TiNbO4 [I-4m2], -0.8% biaxial strain in the (001) plane / PW91 / near-Fermi-level density of states (DOS, window half-width ≈ 0.2 eV): 0.594 states/eV per atom / near-EF spin polarization: 73.92 % / largest atomic spin magnetic moment: 0.411 μ_B